With mBJ, we obtain for rhombohedral gallium aluminum nitride (Ga4Al3N7) [R3m] a calculated largest spacing between adjacent energy levels near the Fermi level of 3.325 eV and a calculated highest occupied to lowest unoccupied eigenvalue gap of 3.325 eV.

Calculations on triclinic Cd4Sn5GeO16 [P-1] with GW (G0W0@r²SCAN) yield a calculated largest spacing between adjacent energy levels near the Fermi level of 2.522 eV and a calculated highest occupied to lowest unoccupied eigenvalue gap of 2.522 eV.

Calculations on tetragonal silver thallium sulfide (AgTlS2) [I-42d] with BEEF-vdW yield a compression modulus of 41 GPa.

With PBEsol, we obtain for orthorhombic BaEuCu2Ga4 intermetallic [Amm2] a mean nearest-neighbour (NN) distance of europium for a coordination number of 19 of 3.551 Å.

Calculations on the point defect W_{Pd} in cubic PdAl intermetallic [P213] (1 in 16) with WC yield a DOS within ~0.4 eV of EF of 0.344 states/eV per atom.

Calculations on V4AgS8 [I-4m2] with r2SCAN yield a DOS within ~0.4 eV of EF of 0.875 states/eV per atom.

With HISS, we obtain for a monoclinic AgP3O8(110) slab [C2/m] (4.1 Å film) a conduction band minimum below the vacuum level of 2.76 eV.

With HSE06, we obtain for the point defect Sb_{Al} in B2 ruthenium aluminide [Pm-3m] (12.5% Sb) (remark: doubtful) a DOS within ~0.4 eV of EF of 0.439 states/eV per atom.

With PBEsol, we obtain for a tetragonal K4OBr2(100) slab [I4/mmm] (5.1 Å film) a calculated Eg of 1.28 eV.

With HSE03, we obtain for a rocksalt chromium nitride(001) slab (6.1 Å film) (remark: not the ground state) a largest single-site spin moment (m_max) of 2.924 Bohr magnetons.

Calculations on the point defect Ge_{Bi} in rhombohedral bismuth molybdenum oxide (Bi6MoO12) [R-3] (1 in 18) with HSE06 yield a lattice parameter along the a axis of 10.47 Å, a unit-cell parameter c of 9.463 Å, a doped-site bond distance d_avg, averaged over the 7 nearest neighbours of 2.447 Å and a relative change in volume per atom of 0.737 %.

Calculations on a (110) slab of tetragonal Ta5Rh4Pt intermetallic [P4/mmm] (4.0 Å film) with r²SCAN+D3(BJ)+SOC yield a WF of 4.19 eV.

With HSE06, we obtain for a (100) slab of tetragonal LaAu2Zn2 intermetallic [I4/mmm] (6.1 Å film) a WF of 3.54 eV.

With HSE06, we obtain for a (110) slab of tetragonal Ta5W intermetallic [P4/mmm] (9.2 Å film) (remark: doubtful) a DOS within ~0.2 eV of EF of 0.622 states/eV per atom.

With r2SCAN, we obtain for the point defect Sn_{Ge} (next to 4 Ge and 4 Hf) in tetragonal hafnium silver germanide (HfAgGe2) [P4/nmm] (1 in 16) a ΔE_sub of 0.34 eV.

With MS-PBEl, we obtain for CuAl2O4 [Fd-3m] a DOS within ~0.4 eV of EF of 0.426 states/eV per atom, a spin polarization around the Fermi energy of -95.41 % and a largest single-site spin moment (m_max) of 0.674 Bohr magnetons.

Calculations on the point defect Ga_{Si} (next to 2 Ge and 2 Si) in monoclinic Sn5Ge3Si4 [Pm] (1 in 8) with PBEsol yield a DOS within ~0.4 eV of EF of 0.145 states/eV per atom.

With r²SCAN+D3(BJ), we obtain for the point defect Au_{Mo} in trigonal ZrMo2O8 (zirconium molybdate) [P-3m1] (16.7% Au) a lattice parameter along the a axis of 5.818 Å, a unit-cell parameter c of 6.077 Å, a doped-site bond distance d_avg, averaged over the 4 nearest neighbours of 1.878 Å and a relative change in volume per atom of 3.463 %.

Calculations on a (110) film of YScIrZn (about 10 Å thick, with Hf for the outermost Sc) with HSE06 yield a calculated Eg of 0.00 eV.

With PBEsol, we obtain for the point defect Ru_{Zr} in AlB2-type zirconium diboride [P6/mmm] (1 in 8) a ΔE_sub of 4.04 eV.

With r²SCAN+D3(BJ), we obtain for the point defect V_{S}^{×} (site 4 of 7) in monoclinic Hf3ZrS7Se [Pm] (24-atom cell) a mean outward relaxation of the nearest neighbours around the defect of 0.070 Å and a largest displacement of a host atom of 0.072 Å.

With PBEsol, we obtain for the point defect Cr_{V} in triclinic vanadium molybdenum sulfide (VMo2S4) [P-1] (1 in 4) a lattice parameter along the a axis of 3.145 Å, a unit-cell edge length b of 5.949 Å, a unit-cell parameter c of 6.480 Å, a doped-site bond distance d_avg, averaged over the 6 nearest neighbours of 2.380 Å and a relative change in volume per atom of -0.005 %.

Calculations on a (010) slab of monoclinic thallium copper hafnium sulfide (Tl2Cu2HfS4) [C2/m] (7.4 Å film) with N12 (remark: doubtful: it includes the strain energy of another functional's geometry) yield a specific surface energy of 0.28 J/m^2.

Calculations on the point defect Sn_{Ga} in tetragonal lithium zinc gallium selenide (LiZn2GaSe4) [I-42m] (1 in 4) with r²SCAN+D3(BJ) (remark: doubtful) yield a total spin magnetic moment of the cell of 0.111 Bohr magnetons and a largest single-site spin moment (m_max) of 0.021 Bohr magnetons.

Calculations on the point defect H_{i}^{×} in cubic YbCu4Cd intermetallic [F-43m] (24-atom cell) with HSE06 (remark: doubtful) yield a DOS within ~0.4 eV of EF of 0.375 states/eV per atom.

With r2SCAN, we obtain for the (101) surface of Nb2Si [I4/mcm] (7.8 Å film) an average nearest-neighbor distance ⟨dNN⟩ of 2.592 Å, a film thickness (nucleus to nucleus) of 6.180 Å and a smallest interatomic separation of 2.529 Å.

With LDA, we obtain for the point defect V_{Ru}^{×} in cubic ruthenium germanide (Ru3Ge7) [Im-3m] (40-atom cell, Ge-rich) (remark: doubtful: it includes the strain energy of another functional's geometry) a formation energy of 1.01 eV.

With r2SCAN, we obtain for orthorhombic Zn3Se2Te [C222] a lattice parameter along the a axis of 5.823 Å, a unit-cell edge length b of 17.45 Å and a unit-cell parameter c of 5.812 Å.

With r²SCAN+SOC, we obtain for a TlSe-type InGaSe2(100) slab (12.2 Å film) (remark: doubtful: it includes the strain energy of another functional's geometry) a specific surface energy of 0.17 J/m^2.

With PBEsol, we obtain for In substituting for Sn in MgCd3Sn2O8 [Imm2] (1 in 4) a ΔE_sub of 1.79 eV.

With LDA (VWN), we obtain for a (11-20) slab of hexagonal yttrium copper arsenide (Y2CuAs2) [P63/mmc] (8.1 Å film) a DOS within ~0.2 eV of EF of 0.555 states/eV per atom.

With LDA, we obtain for rhombohedral FeNi6 intermetallic [R-3] a DOS within ~0.2 eV of EF of 1.194 states/eV per atom, a spin polarization around the Fermi energy of -72.80 % and a largest single-site spin moment (m_max) of 2.917 Bohr magnetons.